DFT results

[r2SCAN] Hf6FeAl2 in P-62m: total magnetic moment per atom = 0.00 μB/atom
[r²SCAN+rVV10] HoCl2F in C2/c (remark: 4f moments left out): total magnetic moment per atom = 0.00 μB/atom
[HSEsol] Ca5Pb2SbBr16 in P1 (remark: the magnetic order is undecided): total magnetic moment per atom = 0.04 μB/atom
[r2SCAN] SrLu2O4 (strontium lutetium oxide) in Cmcm: total magnetic moment per atom = 0.00 μB/atom
[r2SCAN] Ho3Pd8Sb4 in Fm-3m (remark: 4f moments left out): total magnetic moment per atom = 0.00 μB/atom
[HSE06] Ruddlesden-Popper Ba2ZrO4 in I4/mmm: total magnetic moment per atom = 0.00 μB/atom
[r2SCAN] Fe8Co2Ga in C2/m: total magnetic moment per atom = 2.27 μB/atom
[r2SCAN] Ba2Zn(PO4)2 in P-3m1: total magnetic moment per atom = 0.00 μB/atom
[r2SCAN] NaSbClF3 in Pbca: total magnetic moment per atom = 0.00 μB/atom
[r2SCAN] Mg3MnNi2 in Fd-3m (remark: the magnetic order is undecided): total magnetic moment per atom = 0.65 μB/atom
[r2SCAN] TiTa3Co2 in Fmm2: total magnetic moment per atom = 0.00 μB/atom
[r2SCAN] TiGeO3 in R-3: total magnetic moment per atom = 0.00 μB/atom
[r2SCAN] Ba15Cu32GeO32 in I-4m2: total magnetic moment per atom = 0.00 μB/atom
[r²SCAN+rVV10] Ag7Ga5 in C2/m: total magnetic moment per atom = 0.00 μB/atom
[r2SCAN] Zr2C (dizirconium carbide) in R-3m: total magnetic moment per atom = 0.00 μB/atom
[r²SCAN+rVV10] PbTeO3 (lead tellurite) in P41: total magnetic moment per atom = 0.00 μB/atom
[r2SCAN] BaCo2B2 in I4/mmm: total magnetic moment per atom = 0.00 μB/atom
[r2SCAN] VMn2NiP2 in Pmc21: total magnetic moment per atom = 0.00 μB/atom
[r2SCAN] Pd6Au5As in Immm: total magnetic moment per atom = 0.00 μB/atom
[r2SCAN] RuNbO4 in Cmmm (remark: the magnetic order is undecided): total magnetic moment per atom = 0.20 μB/atom
[r2SCAN] Co4Cd in I4/m: total magnetic moment per atom = 1.53 μB/atom
[r2SCAN] Sc2Ni2In in P4/mbm: total magnetic moment per atom = 0.00 μB/atom
[r²SCANh] Ca8CrGe7O24 in P-1 (remark: the magnetic order is undecided): total magnetic moment per atom = 0.05 μB/atom
[r2SCAN] Ba3Ca2Au3 in Cmcm: total magnetic moment per atom = 0.00 μB/atom
[r2SCAN] TlAuO2 in R-3m: total magnetic moment per atom = 0.00 μB/atom
[r2SCAN] LiGdTe2 in R-3m (remark: the magnetic order is undecided): total magnetic moment per atom = 1.75 μB/atom
[r2SCAN] MoPd7 in C2/m: total magnetic moment per atom = 0.00 μB/atom
[r2SCAN] Ba3Ga2O6 in P21/c: total magnetic moment per atom = 0.00 μB/atom
[r²SCAN+D4] Bi2OS2 in C2/m: total magnetic moment per atom = 0.00 μB/atom
[HSE06] rock-salt SrO in Fm-3m: total magnetic moment per atom = 0.00 μB/atom
[r²SCAN+rVV10] Th3IrTe2 in C2/m: total magnetic moment per atom = 0.00 μB/atom
[r²SCAN+rVV10] Hf3Al2 in P42/mnm: total magnetic moment per atom = 0.00 μB/atom